With GW (G₀W₀@PBE), we obtain for wurtzite AlAs [P6₃mc] a calculated energy gap of 2.36 eV. In experiments on AlAs (F-43m), the band gap is 2.16 eV (298 K).

Calculations on ThCN [C2/m] (biaxial ε∥ = +1%, (100) plane) with DFT-HSE06 yield a calculated min. direct gap of 3.169 eV.